According to r²SCAN0, orthorhombic InGaBAs3 in Imm2, No. 44 has a calculated largest gap near E_F of 1.574 eV and a calculated E_LUMO − E_HOMO of 1.574 eV. According to PBEsol, a neutral Cl vacancy in CsCdTlCl6 in P312 (27-atom cell) has a calculated largest gap near E_F of 1.812 eV and a calculated E_LUMO − E_HOMO of 0.189 eV.